Calculated properties

With WC, we obtain for a neutral Hf antisite on the Rh site (Hf<sub>Rh</sub>) in Ti2Ni-type Hf<sub>2</sub>Rh (Rh-rich limit, 24-atom supercell) (remark: doubtful: it includes the strain energy of another functional's geometry) a formation energy of 2.7 eV.

With r²SCAN, we obtain for a neutral O-site vacancy (V<sub>O</sub>) in Ti<sub>5</sub>O (C2/c) (Ti-rich limit, 36-atom supercell) a formation energy of 0.1 eV.

Calculations on a neutral O-site vacancy (V<sub>O</sub>) in K<sub>2</sub>MgC<sub>2</sub>O<sub>6</sub> (R-3m) (relative to the pure elements, supercell of 44 atoms) with PBEsol yield a formation energy of 5.0 eV.

With r2SCAN+rVV10, we obtain for a neutral O interstitial (O<sub>i</sub>) in Cd<sub>2</sub>SnSi<sub>2</sub>O<sub>8</sub> (C2/m) (relative to the pure elements, supercell of 26 atoms) (remark: doubtful: it includes the strain energy of another functional's geometry) a formation energy of 1.1 eV.

With optB88-vdW, we obtain for a neutral Te-site vacancy (V<sub>Te</sub>) (site 2 of 3) in W<sub>3</sub>MoS<sub>5</sub>Te<sub>3</sub> (Pm) (relative to the pure elements, supercell of 24 atoms) (remark: doubtful: it includes the strain energy of another functional's geometry) a formation energy of 1.7 eV.

With PBEsol, we obtain for a neutral Ti antisite on the Al site (Ti<sub>Al</sub>) in Ti<sub>3</sub>AlCN MAX phase (P-3m1) (relative to the pure elements, supercell of 48 atoms) a formation energy of 1.1 eV.

Calculations on a neutral Zn-site vacancy (V<sub>Zn</sub>) (site 1 of 2) in ZrPt<sub>5</sub>Zn<sub>4</sub> (P4/mmm) (relative to the pure elements, supercell of 40 atoms) with r2SCAN+rVV10+SOC (remark: doubtful: it includes the strain energy of another functional's geometry) yield a formation energy of 1.8 eV.

With WC, we obtain for a neutral B antisite on the Co site (B<sub>Co</sub>) in La<sub>2</sub>Rh<sub>3</sub>Co<sub>2</sub>B<sub>4</sub> (Fmmm) (relative to the pure elements, supercell of 33 atoms) (remark: doubtful: it includes the strain energy of another functional's geometry) a formation energy of 1.7 eV.